Simulation summary

HfZrO4 [Pc], Mg on Hf's site next to N on O's site, polar orthorhombic phase, Hf and Zr in alternate (001) planes, charge +2, spin 1/2, on the O site with 2 Hf and 1 Zr at a mean 2.11 Å, about C1 symmetry, nucleus: O with 2 Hf at 2.12 to 2.21 Å and 2 Zr at 2.13 to 2.29 Å, 2.56 Å from the atom with the most spin / HSE06 hybrid DFT / isotropic ¹⁷O hyperfine constant A_iso -5.70 MHz / A_dip(¹⁷O) (A∥ = A_iso + 2A_dip) -2.85 MHz / e²qQ/h for ¹⁷O -1.35 MHz / nuclear quadrupole coupling asymmetry η 0.23 / local spin population from Voronoi analysis 0.016 electrons / s-projected spin magnetization within the atom's PAW sphere 0.001 electrons
ordered Mg0.25Zn0.75Se [No. 215], H interstitial defect, ordered alloy / HSE06 hybrid DFT / nearest-neighbour H–Se distance, charge state +1 1.48 Å / nearest-neighbour H–Zn distance, charge state -1 1.67 Å
hafnon (HfSiO4), La dopant on a Hf site adjacent to a F dopant on an O site, charge -1, spin 1/2, about Cs symmetry, nucleus: F with 1 Si at 1.85 Å, 1 Hf at 2.37 Å and 1 La at 2.42 Å, part of the defect, 1.85 Å from the atom with the most spin / HSE06 hybrid DFT (remark: this charge is never the stable one; in a test radical the isotropic part was over 25% off the all-electron value) / a_iso(¹⁹F) -4.77 MHz / anisotropic ¹⁹F hyperfine constant b (A∥ = a + 2b) 1.55 MHz
rhombohedral LaAlO3 [R-3c], N on O's site next to a vacancy of O, charge +3, atom: O with 1 N at 1.64 Å, 1 Al at 1.84 Å and 3 La at 2.43 to 3.23 Å, 1.6 Å from the defect / HSE06 ΔSCF on r2SCAN geometries (remark: such values missed their lab check) / binding-energy shift of the O 1s photoemission peak from its position in the defect-free material 2.31 eV
Zr(OH)3–OZr(OH)3 + H3O⁺(aq) (Zr–O acid hydrolysis, ZrO2 cluster model), extra explicit H2O: 3, etchant: 1 mol/L, reaction type: hydrolysis / r2SCAN-D4/SMD//B3LYP-D4 (remark: this method missed its lab check; the change with temperature is unreliable; the metal has fewer neighbors than in many solids, so may react far more easily than its film; the metal may hold too few waters; ωB97M-V's barriers on metals are below measured ones; forms with a further bridge, which can be much lower, were left out) / log10 of the per-bond transition state theory rate in s⁻¹ at 80 °C in 1 M etchant 5.9 / log10 of the per-bond transition state theory rate in s⁻¹ at 160 °C in 1 M etchant 7.0
(001)-oriented ferroelectric PbZr0.5Ti0.5O3 film (P4mm) sandwiched between short-circuited rhodium-terminated RhAl(001) electrodes, 17 cation planes thick, ending in PbO, ordered alloy, CsCl-type RhAl strained to fit the film, abrupt single-domain model, planes counted from the interface that the polarization points away from / r2SCAN+rVV10 (remark: not checked against measurements; the electrode is strained by up to 5.2%) / local density of states at the Fermi energy in cation plane 13 0.00027 per eV per cation / local density of states at the Fermi energy in cation plane 14 0.0011 per eV per cation / local density of states at the Fermi energy in cation plane 15 0.011 per eV per cation / local density of states at the Fermi energy in cation plane 16 0.037 per eV per cation / local density of states at the Fermi energy in cation plane 17 0.31 per eV per cation
polar tetragonal (P4mm) PbTiO3(001) slab between the (001) faces of two short-circuited gold electrodes, thickness 16 cation planes, terminated by TiO2 at the lower and PbO at the upper interface, face-centered cubic gold strained to match the film, abrupt junctions, single domain, P spontaneously reversed to point to the top electrode / r2SCAN+rVV10 (remark: the same calculation in HSE06 missed its lab check; the electrode is strained by up to 5.7%) / electron Schottky barrier height with polarization pointing away from the interface 1.19 eV / electron injection barrier at the electrode to which the polarization points 0.46 eV / hole injection barrier at the electrode from which the polarization points away 0.80 eV / p-type Schottky barrier with polarisation pointing towards the interface 1.54 eV
α-cristobalite SiO2(101) with 4.9 single silanols per nm², reaction O-Mn(iPr-amd)* + H2O + H2O → O-Mn(OH)* + HiPr-amd + H2O (co-reactant's ligand exchange; following O-H* + Mn(iPr-amd)2 → O-Mn(iPr-amd)* + HiPr-amd; the grafted Mn is bonded to one O and one OH of the surface; iPr-amd = N,N'-diisopropylacetamidinato), 1.63 nm² cell / rev-vdW-DF2//r2SCAN+rVV10 (remark: r2SCAN+rVV10 missed its lab check on barriers; a barrierless path may exist; a lower path may exist) / activation barrier relative to the adsorbed state 0.44 eV / ΔE_TS with reactants at infinite separation as reference -0.69 eV / reverse reaction barrier relative to the adsorbed product state 0.64 eV / overall energy barrier including desorption (largest rise from any state to a later one) 1.92 eV